Calculated properties

a (010)-oriented Sr4O3F2 surface [C2/m] (7.2 Å thick film) was studied in LDA, where its conduction band minimum below the vacuum level equals 1.0 eV.